First-principles data

With PBEsol, we obtain for LiAg2TaSe4 [#82] (-3% uniaxial strain along [100]) (remark: doubtful) a hole effective mass mh* harmonically averaged over directions of 1.292 m₀. Calculations on Hf3Ti3CoSeS [#174] (+1.6% biaxial strain in the (0001) plane, other dimensions held) with PBEsol yield a near-Fermi-level density of states (DOS, window half-width ≈ 0.2 eV) of 0.620 states/eV per atom, an energy relative to the unstrained structure of 8.637 meV/atom and an average of the two in-plane principal stresses (tension taken as positive) of 5.042 GPa.